{"compound": "C5TaTi4", "space_group": "R-3m", "system": "+1.5% uniaxial strain along [0001]", "method": "DFT (PBEsol)", "density of states within about 0.2 eV of the Fermi level [states/eV per atom]": 0.231, "energy relative to the unstrained cell [meV/atom]": 3.171, "uniaxial stress, positive in tension [GPa]": 6.817}
{"compound": "Ni5Ga3", "space_group": "Cmmm", "system": "+2% uniaxial strain along [001]", "method": "DFT (PBEsol)", "density of states within about 0.2 eV of the Fermi level [states/eV per atom]": 0.500, "energy relative to the unstrained cell [meV/atom]": 2.271, "uniaxial stress, positive in tension [GPa]": 3.139}